With PBE, we obtain for NaLiTaNbS6 (R3) (remark: doubtful: the cell and its end members may not have kept one structure) an energy of mixing from Li2TaNbS6 and Na2TaNbS6 in the R3 structure of 10.43 meV/atom.